Calculated properties

Task: estimate the r²SCAN result for PdTcF6 (R-3).
Answer: ab-plane effective electron mass 7.8 mₑ and c-axis electron effective mass 8.6 mₑ